Formula  Space group  Theory  Enthalpy of formation [eV atom⁻¹]
Bi2TiAlO6  P4/mmm  revPBE  -1.9
LiHP2O6  R32  DFT (PBEsol)  -1.6
GaAlNAs  P3m1  DFT (PBEsol)  -0.4
MgSnO3 (magnesium metastannate)  R32  SevenNet-0 (machine-learned potential)  -2.1